Calculated properties

a mean-field microkinetic model on RPBE//rev-vdW-DF2 (worse than guessing on published processes) predicts that ABC-type thermal Rh ALD on Rh(111) (A = Rh(hfac)(CO)2, B = O2, C = CH3OH) (doses: 10 Pa for 2 s then 100 Pa for 10 s then 100 Pa for 10 s, with 5 s purges, hfac: hexafluoroacetylacetonate) (remark: this model missed its lab check; the model has no sink for the precursor's carbon, so any that stays limits growth; etching; that may be false, as this functional puts deposition too far uphill; the outcome rests on a by-product's vapour pressure, which is very unsure; etching may be this functional's error) has a net Rh deposition per ALD cycle at 400 °C of -1.5 atoms/nm².